DFT results

Formula & System & Functional & Result \\
\hline
[V(C2H5NO2)(OH)(H2O)4]2+ in water & octahedral, triplet, ligand bound by 1 carboxyl O, protonated at amine N; ligand, in any protonation state: glycinate & ωB97M-V/SMD//B3LYP-D4 with no outer waters & intrinsic atomic orbital charge on V 1.47 e; intrinsic atomic orbital charge on the glycinate ligand 0.37 e; intrinsic atomic orbital charge on the hydroxide ligand -0.44 e; mean intrinsic atomic orbital charge per water ligand 0.15 e; intrinsic atomic orbital charge on the most positive H 0.444 e; spin population on V 2.00 \\
water-solvated [VO(C2H6O7P2)(H2O)3] complex & distorted octahedral, doublet, ligand bound by 2 phosphoryl O, protonated at alcohol O and phosphoryl O ×2; ligand, in any protonation state: 1-hydroxyethane-1,1-diphosphonate & ωB97M-V/SMD//B3LYP-D4 with no outer waters & intrinsic atomic orbital charge on V 1.41 e; intrinsic atomic orbital charge on the 1-hydroxyethane-1,1-diphosphonate ligand -1.33 e; mean intrinsic atomic orbital charge per water ligand 0.14 e; intrinsic atomic orbital charge on the oxo ligand -0.51 e; intrinsic atomic orbital charge on the most positive H 0.444 e; spin population on V 1.11 \\